Simulation summary

monoclinic ordered InTe0.125S0.125Se0.75 (Cm)
functional: r²SCAN+D3(BJ)
average electron effective mass: 0.12 mₑ

monoclinic AlBP2 (Pm), [001] axis strained uniaxially by +1%
functional: mBJ
average electron effective mass: 0.44 mₑ

orthorhombic SrBiCuO3 (Cmcm)
functional: PBE+D3(BJ)
average electron effective mass: 0.79 mₑ

monoclinic WMo2S6 (Cm), (001)-plane biaxial strain: -1.5%
functional: PBE+D3(BJ)
remark: doubtful
average electron effective mass: 0.54 mₑ

KLiO8I2 (R-3m), at 2.5 GPa
functional: GLLB-SC
average electron effective mass: 0.62 mₑ

hexagonal diamond Si (P63/mmc), +0.5% biaxial strain in the (10-10) plane
functional: SCC-DFTB (tight binding)
average electron effective mass: 0.10 mₑ
experimental value: unstrained Si (phase not stated): electron mass = 0.19 m_e (lowest value of the anisotropic mass)

monoclinic YGaN2 (Cm)
functional: DFT (LDA)
average electron effective mass: 0.25 mₑ

MgScYO4 (Aem2)
functional: DFT-PBE
average electron effective mass: 1.13 mₑ

zinc-blende AlP
functional: MS2
average electron effective mass: 0.33 mₑ

orthorhombic MgSnO2 (Imma)
functional: PBE+D3(BJ)
average electron effective mass: 0.30 mₑ

cubic TlO4Cl (F-43m), (110)-plane biaxial strain: +1.5%
functional: DFT-PBE
remark: doubtful
average electron effective mass: 0.79 mₑ

orthorhombic SrPbSn2O6 (Amm2)
functional: LAK
average electron effective mass: 0.27 mₑ

trigonal ordered MgS0.5Se0.5 (P3m1)
functional: BLYP
average electron effective mass: 0.23 mₑ

cubic K2GeBr6 (Fm-3m)
functional: DFT-r2SCAN
average electron effective mass: 0.33 mₑ

monoclinic SnSi5C6 (C2), at a pressure of 20 GPa
functional: GLLB-SC
average electron effective mass: 0.30 mₑ

orthorhombic CaCdZn2O4 (Amm2)
functional: DFT-r2SCAN
average electron effective mass: 0.24 mₑ

macedonite (PbTiO3), (110)-plane biaxial strain: -0.8%
functional: mBJ
remark: doubtful
average electron effective mass: 1.06 mₑ

trigonal In3ScAl2N6 (P31m)
functional: AM05
average electron effective mass: 0.19 mₑ

trigonal ordered InSe0.75S0.25 (P3m1), (0001)-plane biaxial strain: -1.5%
functional: PBE+D3(BJ)
average electron effective mass: 0.11 mₑ

YScAl2N4 (P2/m)
functional: DFT-PBE
remark: doubtful
average electron effective mass: 0.35 mₑ

α-CsPbI3
functional: WC
average electron effective mass: 0.16 mₑ

wolframite-type MgWO4 (P2/c), +0.8% biaxial strain in the (100) plane
functional: DFT-r2SCAN
average electron effective mass: 2.28 mₑ

rhombohedral Cd5ZnS6 (R3)
functional: DFT-PBEsol
average electron effective mass: 0.13 mₑ

orthorhombic Sr6CGeO2 (Imm2)
functional: BLYP+D3(BJ)
average electron effective mass: 0.26 mₑ

tetragonal ordered PbHf0.5Ti0.5O3 (I4mm)
functional: PBEsol+U
average electron effective mass: 0.29 mₑ

Zn4TeSe3 (P-43m)
functional: PBEsol+D3
average electron effective mass: 0.08 mₑ

WMoSe4, sheet, +1.5% uniaxial strain along a shortest lattice vector
functional: revPBE
average electron effective mass: 0.45 mₑ

trigonal YbMg2SbBi (P3m1), [0001] axis strained uniaxially by -2.25%
functional: DFT-PBE
average electron effective mass: 0.25 mₑ

rhombohedral ordered Mg0.8Cd0.2Se (R3m)
functional: DFT-PBE
average electron effective mass: 0.17 mₑ

trigonal PbZnSeTe (P3m1)
functional: DFT-PBEsol
average electron effective mass: 0.30 mₑ

Pb3HfZr2S9 (Cmmm)
functional: DFT-PBE
average electron effective mass: 0.30 mₑ

InGa4AlAs6 (P3m1)
functional: DFT-r2SCAN
average electron effective mass: 0.05 mₑ